DFT results

HSE06 predicts that the (100) face of K3VO4 in I-42m (8.3 Å thick) has a surface energy of 0.46 J/m2.
HSE06 gives Ag2GeSTe2 in Cmc21 a formation energy of -0.17 eV/atom.
HSE12s gives the (001) face of NbMoSi in Pnma (4.0 Å thick) a work function of 4.39 eV.
HSE06 gives the (001) face of RhPt2Bi4 in C2/m (12.1 Å thick) a calculated band gap of 0.00 eV.
r2SCAN gives the (100) face of Mn2Sn3O8 in C2/m (10.0 Å thick) a surface energy of 0.50 J/m2.
SG4 gives Zn2AlIn3Si2N8 in C2 (remark: doubtful) a hole mass (harmonic mean over directions) of 0.588 m_e.
HISS gives the (11-20) face of InGaAl3Sb5 in R3m (8.8 Å thick) a calculated band gap of 1.47 eV.
r²SCAN+rVV10 predicts that the (10-10) face of Sc2Ni3Zn in P63/mmc (8.6 Å thick) has a density of states within about 0.2 eV of the Fermi level of 0.774 states/eV per atom.
HSE06 predicts that InGaAsSb in P1 has a calculated gap between filled and empty levels of 0.072 eV.
HSE06 gives rhenium replacing lead in beta-PbO2 in P42/mnm (1 out of 8) a calculated gap between filled and empty levels of 0.000 eV.
PBEsol gives Cu4Ge in P4/nbm a formation energy of 0.13 eV/atom.
r²SCAN+rVV10 predicts that NbS2 in Cm has a density of states within about 0.4 eV of the Fermi level of 0.696 states/eV per atom.